## Sn3AuPd4Ba2 (No. 115), neutral gold vacancy defect, 40-atom supercell, elemental reference states
PBEsol results
remark: doubtful: it relaxed to a cell whose proportions differ from the given one's by over 8%
defect formation energy: 1.14 eV